Simulation summary

[GGA-PBEsol] RuSc2LaO6 (space group R3, rhombohedral): shear modulus (Hill average) = 42.18 GPa, Young's modulus (Hill average) = 116.3 GPa, elastic constant C11 = 227.8 GPa, elastic constant C12 = 151.5 GPa, elastic constant C13 = 121.7 GPa, elastic constant C33 = 199.7 GPa
[LDA] ZrTiSi2 (space group Pmmm) (remark: without LO-TO splitting): highest zone-center phonon = 379 cm⁻¹
[PBE+D3] SnAuCe (space group P63mc, hexagonal): theoretical band gap = 0.00 eV
[GGA-PBEsol] TiSi6C7 (space group R3m, rhombohedral), biaxial ε∥ = -0.75%, (0001) plane: lattice constant a = 3.081 Å, lattice constant c = 53.96 Å, density = 3.375 g/cm³, mean distance to the nearest neighbour = 1.889 Å, shortest distance from Ti to its first shell of neighbours = 1.971 Å, longest distance from Ti to its first shell of neighbours = 2.056 Å
[GGA-PBEsol] SnZnSc2O6 (space group P-6m2, hexagonal): electron effective mass = 0.45 electron masses
[SevenNet-0 (machine-learned potential)] YScN2 (space group C2/m), +1.6% uniaxial strain along [100], other dimensions held: lowest optical phonon at the zone centre (negative if imaginary) = 137.7 cm⁻¹
[r²SCAN] NbTiBaLiO6 (space group F-43m, cubic): theoretical smallest direct gap = 2.092 eV
[PET-OMat-S (machine-learned potential)] Ga2CaSrH2F8 (space group I4/mmm, tetragonal), biaxial ε∥ = -2%, (100) plane: volume = 13.5 Å³ per atom